Calculated properties

compound	case	theory	calculated bandgap including spin-orbit coupling (negative if the bands overlap) [eV]
cubic CsCdBr₃	temperature: 600, doping: 21	r2SCAN's bands with HSE06's correction to the gap (with spin-orbit coupling)	1.80